Simulation summary

With DFT-PBEsol, we obtain for Pb6SSe4Te (No. 156) (+2.4% biaxial strain in the (0001) plane, other dimensions held) an elastic strain energy of 11.40 meV/atom and a mean in-plane stress (negative in compression) of 2.554 GPa. Calculations on Ag3AuCd2O8 (No. 2) (-1.2% biaxial strain in the (010) plane) with DFT-PBEsol yield an elastic strain energy of 2.181 meV/atom and a mean in-plane stress (negative in compression) of -2.206 GPa. Calculations on face-centered cubic Au (-1.2% uniaxial strain along [110]) with DFT (LDA) (remark: doubtful: the k-mesh, or the interpolation on it, may be too coarse) yield an elastic strain energy of 0.410 meV/atom and a uniaxial tensile stress (negative in compression) of -1.214 GPa. Calculations on Zr3Au2In (No. 123) (+1% uniaxial strain along [001]) with DFT-r2SCAN (remark: doubtful) yield an elastic strain energy of 0.786 meV/atom. Calculations on C3H6N8 (No. 2) (+2% biaxial strain in the (001) plane) with PET-OMat-S+D3(BJ) (machine-learned potential) yield an elastic strain energy of 1.000 meV/atom and a mean in-plane stress (negative in compression) of 0.751 GPa. With DFT-r2SCAN, we obtain for VAu2 (No. 63) (+2.4% biaxial strain in the (010) plane) (remark: doubtful) an elastic strain energy of 15.90 meV/atom and a mean in-plane stress (negative in compression) of 5.884 GPa. Calculations on Hf3S5Te (No. 156) (+3.6% biaxial strain in the (0001) plane, other dimensions held) with r2SCAN+D3(BJ) yield an elastic strain energy of 27.56 meV/atom and a mean in-plane stress (negative in compression) of 5.043 GPa. Calculations on NiPt6In (No. 123) (-1% biaxial strain in the (100) plane) with MACE-MPA-0 (machine-learned potential) yield an elastic strain energy of 2.006 meV/atom and a mean in-plane stress (negative in compression) of -2.108 GPa. With DFT-r2SCAN, we obtain for chalcopyrite CdSnAs2 (No. 122) (-1.5% biaxial strain in the (110) plane) an elastic strain energy of 4.356 meV/atom and a mean in-plane stress (negative in compression) of -1.568 GPa. With SG4, we obtain for In4AsPSb2 (No. 82) (+2.25% shear strain between [001] and [110]) an elastic strain energy of 1.456 meV/atom and a σ_shear of 0.694 GPa. With DFT-PBEsol, we obtain for ScPt2Ga7 (No. 139) (+1.2% biaxial strain in the (110) plane) (remark: doubtful) an elastic strain energy of 2.105 meV/atom. Calculations on FeGaO4 (I41md) (+1.6% biaxial strain in the (001) plane) with CHGNet 0.3.0 (machine-learned potential) yield an elastic strain energy of 2.579 meV/atom and a mean in-plane stress (negative in compression) of 2.443 GPa. Calculations on NiAuSn8 (No. 21) (-1% biaxial strain in the (001) plane) with DFT-r2SCAN (remark: doubtful) yield an elastic strain energy of 2.202 meV/atom. With DFT-PBEsol, we obtain for Ba3SrNi4O8 (Imm2) (+0.5% uniaxial strain along [001]) an elastic strain energy of 0.111 meV/atom and a uniaxial tensile stress (negative in compression) of 0.647 GPa. Calculations on Ga4As3Bi (No. 215) (+4.5% shear strain between [001] and [110]) with DFT (LDA) (remark: doubtful: the k-mesh, or the interpolation on it, may be too coarse) yield an elastic strain energy of 6.548 meV/atom and a σ_shear of 1.979 GPa. Calculations on Ga6TeSe2S3 (P3m1) (+1.5% uniaxial strain along [1-100]) with r2SCAN+D3(BJ) yield an elastic strain energy of 1.527 meV/atom and a uniaxial tensile stress (negative in compression) of 1.481 GPa. Calculations on high-temperature tetragonal La2NiO4 (+4.5% uniaxial strain along [001], other dimensions held) with SevenNet-l3i5 (machine-learned potential) (remark: not the ground state) yield an elastic strain energy of 20.26 meV/atom and a uniaxial tensile stress (negative in compression) of 10.02 GPa. With DFT-PBEsol, we obtain for Ga3AlN3P (No. 160) (-0.5% biaxial strain in the (0001) plane) an elastic strain energy of 0.743 meV/atom and a mean in-plane stress (negative in compression) of -1.729 GPa. Calculations on PtI2Br (No. 15) (+1% biaxial strain in the (001) plane) with DFT-r2SCAN yield an elastic strain energy of 0.395 meV/atom and a mean in-plane stress (negative in compression) of 0.220 GPa. Calculations on Li2Ti7Nb6O30 (No. 143) (-1.5% uniaxial strain along [1-100]) with PET-OMat-S+D3(BJ) (machine-learned potential) yield an elastic strain energy of 1.094 meV/atom and a uniaxial tensile stress (negative in compression) of -2.071 GPa. With DFT-r2SCAN, we obtain for MgCd3Se3Te (No. 25) (+1% biaxial strain in the (001) plane, other dimensions held) an elastic strain energy of 1.795 meV/atom and a mean in-plane stress (negative in compression) of 1.440 GPa. With DFT-HSE06, we obtain for TaAs (No. 109) (+1.8% shear strain between [110] and [001]) an elastic strain energy of 1.360 meV/atom and a σ_shear of 1.510 GPa. With GFN1-xTB (tight binding), we obtain for Ga4BPAs4 (No. 44) (-1% biaxial strain in the (100) plane) an elastic strain energy of 1.847 meV/atom and a mean in-plane stress (negative in compression) of -1.413 GPa. With rev-vdW-DF2, we obtain for In2B4PSb5 (No. 156) (+1.5% biaxial strain in the (0001) plane, other dimensions held) (remark: doubtful) an elastic strain energy of 4.737 meV/atom. With rigid-ion Morse (force field), we obtain for ilmenite-type CaSnO3 (+1.5% shear strain between [1-100] and [11-20]) an elastic strain energy of 0.642 meV/atom and a σ_shear of 1.028 GPa. With DFT (LDA), we obtain for HRhS2 (No. 31) (+1.6% biaxial strain in the (010) plane, other dimensions held) an elastic strain energy of 4.619 meV/atom and a mean in-plane stress (negative in compression) of 3.430 GPa. Calculations on ZnTe (No. 186) (+2% biaxial strain in the (0001) plane) with PET-OMat-S (machine-learned potential) yield an elastic strain energy of 6.321 meV/atom and a mean in-plane stress (negative in compression) of 1.698 GPa. Calculations on Ga6AlBN4As4 (No. 1) (+3% biaxial strain in the (001) plane) with PET-OMat-S+D3(BJ) (machine-learned potential) yield an elastic strain energy of 16.76 meV/atom and a mean in-plane stress (negative in compression) of 5.455 GPa. Calculations on AgZnIn2 (No. 166) (-2.4% biaxial strain in the (0001) plane) with PET-OMAD-S (machine-learned potential) yield an elastic strain energy of 5.757 meV/atom and a mean in-plane stress (negative in compression) of -2.004 GPa. With PET-MAD-S 1.6 (machine-learned potential), we obtain for MoWPt4 (No. 12) (+1.6% biaxial strain in the (100) plane, other dimensions held) an elastic strain energy of 13.99 meV/atom and a mean in-plane stress (negative in compression) of 8.912 GPa. Calculations on CdZn2O3 (No. 156) (+0.75% biaxial strain in the (10-10) plane) with BEEF-vdW yield an elastic strain energy of 0.692 meV/atom and a mean in-plane stress (negative in compression) of 1.169 GPa. With Stillinger-Weber (force field), we obtain for Zn6SSe2Te3 (Pm) (-1.5% biaxial strain in the (001) plane) an elastic strain energy of 5.139 meV/atom and a mean in-plane stress (negative in compression) of -2.278 GPa.